RPBE ΔSCF on r²SCAN+rVV10 geometries gives an F atom (in F4W; bonded to W, and to Al of the surface) of reacted WF6 (split into F4W (on Al and Ru) and 2 × F (on Al and Ru)) on bare RuAl (110) substrate (surface concentration Γ = 1.00 nm⁻²) (remark: its lab check passed, but had no case like this; other products may be lower) a core-level F 1s binding energy (from the Fermi level, calibrated to one measured line) of 685.11 eV.

CCSD(T)//ωB97X-D3(BJ) predicts that the electron-attachment-induced fragmentation of vapor-phase WCl6 into WCl5⁻ and neutral Cl (remark: not checked against measurements; a large triples correction) has a thermochemical threshold energy at 0 K of -1.39 eV.

r²SCAN+rVV10 gives the reaction H(g) → H(surface) on initially clean diamond(100)-(2×1) with symmetric dimers after adsorption of 15.8 H atoms per nm² (1.01 nm² supercell) (remark: this method missed its lab check on metals; r2SCAN+rVV10's magnetism here may be an artefact) a mean reaction energy (from zero up to this coverage) of -4.34 eV.

DFT (r2SCAN) predicts that a Si dangling bond (backed by three Si, a centre of the Pb family) near the interface of SiO2-covered Si(110) capped with HfO2 (0.7 Å into the Si from interface 1, the upper (110) face of Si against SiO2, total charge 0, reaction: Si• + H2 → Si-H + H) (remark: one path at one site in one model; the same calculation in HSE06 missed its lab check) has an energy of the initial state relative to the neutral dangling bond alone and H2 in the gas of 0.17 eV and a reaction energy from separated reactants to separated products of 1.25 eV.